Computed values

formula, space group, system, theory, remark, result
quartz (silicon(IV) oxide), "P3_221, no. 154", "P-on-Si substitution neighboring a Si vacancy defect (PSi–VSi), net magnetization 1 μB (q = 0), 0 μB (q = -1), metastable geometry for q = -1", DD-r2SCAN, -, ΔQ (0/-1) 6.72 amu^½ Å; largest single-atom relaxation between charge states 0 and -1 0.95 angstrom
diamond (carbon), -, "divacancy (VC–VC), N↑ − N↓ equivalent to 2 μB at q = 0 and 1 μB at q = -1", HSE06 hybrid DFT, the spin is unsure; may be a broken-symmetry spin state, ΔQ (0/-1) 0.38 amu^½ Å; largest single-atom relaxation between charge states 0 and -1 0.06 angstrom
ordered Hf0.5Zr0.5O2, "Pc, no. 7", "Mg-on-Hf substitution neighboring a H interstitial defect (Mg_Hf–H_i), N↑ − N↓ equivalent to 1 μB at q = -2 and 0 μB at q = -3", HISS, one charge is never the lowest (negative U); the pair isn't bound at some charges, ΔQ (-2/-3) 5.59 amu^½ Å; largest single-atom relaxation between charge states -2 and -3 0.80 angstrom